We ran r2SCAN+rVV10 on the reaction WF6 → WF5* + F* (dissociative adsorption) on bare Cu2O(111) (1.24 nm² cell) (remark: other bonds change too; charges from the smooth valence density) and found that its summed Bader charge of the atoms from the gas phase at the TS is -0.45 e and its Bader net charge of the atoms supplied by the gas, with the products adsorbed is -0.49 e.